Calculated properties

Calculations on Ge(100)-(2×1) with one Cl on each dimer atom and adsorbed AlCl3 (coverage 0.78 per nm², intact) with r²SCAN+rVV10 yield a shortest bond from adsorbate Al to surface Cl of 2.53 Å and a largest change in Al-Cl bond length on adsorption of 0.073 Å.